First-principles data

Sr$_2$Ca$_3$LaTe$_6$ (C2/m, No. 12)
functional: r2SCAN+rVV10
formation energy: -1.9 eV atom⁻¹

Hf5Fe4Pt (P4/mmm)
functional: r2SCAN
formation energy: -0.3 eV atom⁻¹

Sc$_3$Ni$_7$Cu$_2$ (R$\bar{3}$m, No. 166)
functional: r2SCAN
formation energy: -0.4 eV atom⁻¹

Sr$_5$Ga$_2$ (Ibam, No. 72)
functional: r2SCAN
formation energy: -0.3 eV atom⁻¹

TaNiPt$_2$ (I4/mmm, No. 139)
functional: r2SCAN
formation energy: -0.7 eV atom⁻¹

Mg$_3$AuAl$_3$Ge$_2$ (P$\bar{6}$2m, No. 189)
functional: r2SCAN
formation energy: -0.3 eV atom⁻¹

C$_{13}$H$_{16}$N$_4$O$_2$ (P$\bar{1}$, No. 2)
functional: r2SCAN+rVV10
formation energy: -0.2 eV atom⁻¹

C15 CeNi$_2$
functional: r2SCAN
formation energy: -0.3 eV atom⁻¹

MoNi5 (P-62m)
functional: r2SCAN
formation energy: 0.0 eV atom⁻¹

Ba$_2$SrTe$_3$ (Immm, No. 71)
functional: r2SCAN+rVV10
formation energy: -2.1 eV atom⁻¹

K2CrU2Se6 (C2/m)
functional: r2SCAN+rVV10
formation energy: -1.4 eV atom⁻¹

arsenious oxide (P4$_2$/n, No. 86)
functional: r2SCAN+rVV10
formation energy: -1.3 eV atom⁻¹
lab value: As2O3 (monoclinic, P21/c): formation enthalpy -653 kJ/mol, or -1.354 eV/atom (298 K)